Computed values

amorphous Si3N4 with 4.3 NH2 and 4.3 NH per 100 Å² of surface, reaction N-H* + HfCl4 → N-HfCl3* + HCl at a full inhibitor layer of CF3COOH (bound by CF3COOH + NH2* → C2O2F3* + NH3; 3.4 per nm²), less one molecule per cell,, 1.16 nm² supercell | optB88-vdW//r2SCAN+rVV10 (remark: not checked against measurements; its edge-sharing tetrahedra may be unusually reactive; one patch of a glass that a learned potential made; the slab has a lower form) | apparent barrier (transition state vs. separated reactants): -0.13 eV | reaction barrier from the adsorbed state: 0.91 eV | ΔETS, inhibited minus uninhibited surface, each at its best site: 1.09 eV | reaction energy from the separated reactants to the adsorbed products: -0.36 eV | overall energy change of reaction from isolated reactants to isolated products: 0.03 eV
methylated amorphous SiO2 with 2.8 Si-CH3/nm² and 1.4 OH/nm² (model of SiOCH), reaction [C4H12NSi]* + Ru(PhEt)(Et-chd) → [C4H12NSi]Ru(PhEt)* + Et-chd (Ru(PhEt)(Et-chd) = (1-ethyl-1,4-cyclohexadiene)(ethylbenzene)ruthenium) at a full inhibitor layer of bis(dimethylamino)dimethylsilane (bound by SiMe2(NMe2)2 + H* → SiC4H12N* + C2H7N; 0.7 per nm²), 1.45 nm² supercell | HSE06-D3(BJ)//r2SCAN+rVV10 (remark: not checked against measurements; from a constrained structure, not a true saddle; one patch of a glass that a learned potential made; the slab may have a lower form) | apparent barrier (transition state vs. separated reactants): 2.12 eV | reaction barrier from the adsorbed state: 2.92 eV
a-Al2O3 (7.2 OH/nm²), reaction [C4H7O2]* + Mo(CO)6 → [C4H7O2]Mo(CO)5* + CO at a full inhibitor layer of butanoic acid (bound by nPrCOOH + OH* → C4H7O2* + H2O; 4.5 per nm²), less one molecule per cell,, 1.11 nm² supercell | ωB97M-V//r2SCAN+rVV10 (remark: not checked against measurements; an unconfirmed saddle; one patch of a glass that a learned potential made; the reference layer relaxed to a lower form; the slab has a lower form) | apparent barrier (transition state vs. separated reactants): 0.62 eV | reaction barrier from the adsorbed state: 1.60 eV
bare W(110), reaction Hf(NMe2)4 → Hf(NMe2)3* + NMe2* (Hf(NMe2)4 = tetrakis(dimethylamido)hafnium) at a full inhibitor layer of isopropanol (bound by iPrOH → C3H7O* + ½ H2; 4.0 per nm²), 1.48 nm² cell | r2SCAN+rVV10 (remark: not checked against measurements; from a constrained structure, not a true saddle) | apparent barrier (transition state vs. separated reactants): 1.63 eV | reaction barrier from the adsorbed state: 2.37 eV | ΔETS, inhibited minus uninhibited surface, each at its best site: 5.21 eV
bare Ru(0001), reaction Hf(OtBu)4 → C16H35HfO4* + H* (by C-H scission; Hf(OtBu)4 = tetrakis(tert-butoxo)hafnium) at a full inhibitor layer of ethanol (bound by EtOH → C2H5O* + ½ H2; 5.7 per nm²), less one molecule per cell,, 1.57 nm² cell | optB88-vdW//r2SCAN+rVV10 (remark: not checked against measurements; an unconfirmed saddle; the inhibitors move aside, over an unknown barrier) | apparent barrier (transition state vs. separated reactants): 0.16 eV | reaction barrier from the adsorbed state: 1.33 eV | ΔETS, inhibited minus uninhibited surface, each at its best site: 1.88 eV